Calculated properties

Compound & Space group & Case & Theory & Remark & Result \\
\hline
BaInBi$_{4}$ & F-43m, cubic & - & WC & - & R(589 nm) 65.84 %; refractive index at a wavelength of 589 nm 2.258; optical extinction coefficient at a wavelength of 589 nm 3.978; refractive index at a wavelength of 193 nm 0.592; optical extinction coefficient at a wavelength of 193 nm 1.822 \\
Ta$_{7}$Ag & Im-3m, cubic & - & SCAN & - & R(589 nm) 64.73 %; refractive index at a wavelength of 589 nm 2.776; optical extinction coefficient at a wavelength of 589 nm 4.150; refractive index at a wavelength of 193 nm 1.401; optical extinction coefficient at a wavelength of 193 nm 2.889 \\
Ba$_{4}$SnTe$_{3}$S$_{12}$ & Pm, monoclinic & - & HSEsol & doubtful: the result may have an error that comes from the set-up or the analysis & R(589 nm) 32.27 %; refractive index at a wavelength of 589 nm 3.585; optical extinction coefficient at a wavelength of 589 nm 0.387; refractive index at a wavelength of 193 nm 1.938; optical extinction coefficient at a wavelength of 193 nm 1.931 \\
TaNb3SeS11 & Pm & - & MVS & - & R(589 nm) 39.08 %; refractive index at a wavelength of 589 nm 4.114; optical extinction coefficient at a wavelength of 589 nm 0.926; refractive index at a wavelength of 193 nm 1.828; optical extinction coefficient at a wavelength of 193 nm 2.246 \\
InGa3B4As6Sb2 & P1 & - & PBEsol & - & R(589 nm) 42.19 %; refractive index at a wavelength of 589 nm 4.556; optical extinction coefficient at a wavelength of 589 nm 0.810; refractive index at a wavelength of 193 nm 1.167; optical extinction coefficient at a wavelength of 193 nm 2.712 \\
LaPt4Al3 & C2/m & - & PBEsol & - & R(589 nm) 64.95 %; refractive index at a wavelength of 589 nm 2.011; optical extinction coefficient at a wavelength of 589 nm 3.727; optical extinction coefficient at a wavelength of 193 nm 1.727 \\
Ba$_{2}$AgB$_{2}$S$_{6}$ & C2/m, monoclinic & - & PBEsol & - & R(589 nm) 14.86 %; refractive index at a wavelength of 589 nm 2.233; optical extinction coefficient at a wavelength of 589 nm 0.197; refractive index at a wavelength of 193 nm 2.187; optical extinction coefficient at a wavelength of 193 nm 1.610 \\
SrSnO$_{3}$ (strontium stannate) & Imma, orthorhombic & Ba incorporated on the Sr sublattice, 25% Ba & LAK & - & R(589 nm) 11.07 %; refractive index at a wavelength of 589 nm 1.997; optical extinction coefficient at a wavelength of 589 nm 0.000; refractive index at a wavelength of 193 nm 2.313; optical extinction coefficient at a wavelength of 193 nm 0.276 \\
VGeO4 & I41md & - & r²SCAN & doubtful: two programs disagree under PBEsol & R(589 nm) 24.49 %; refractive index at a wavelength of 589 nm 2.951; optical extinction coefficient at a wavelength of 193 nm 1.223 \\
Ti$_{3}$AlIr$_{4}$Co$_{16}$ & P-43m, cubic & - & r²SCAN & doubtful & R(589 nm) 60.12 %; refractive index at a wavelength of 589 nm 3.216; optical extinction coefficient at a wavelength of 589 nm 3.805; refractive index at a wavelength of 193 nm 1.078; optical extinction coefficient at a wavelength of 193 nm 2.000 \\
ZrW$_{2}$MoSe$_{5}$S$_{3}$ & Pm, monoclinic & - & r2SCAN+D3(BJ) & - & R(589 nm) 34.37 %; refractive index at a wavelength of 589 nm 3.733; refractive index at a wavelength of 193 nm 1.901; optical extinction coefficient at a wavelength of 193 nm 2.155 \\
CoAg$_{3}$Ti$_{2}$Al$_{2}$ & C222, orthorhombic & - & r²SCAN & - & R(589 nm) 52.91 %; refractive index at a wavelength of 589 nm 3.039; optical extinction coefficient at a wavelength of 589 nm 3.083; refractive index at a wavelength of 193 nm 1.386; optical extinction coefficient at a wavelength of 193 nm 2.221 \\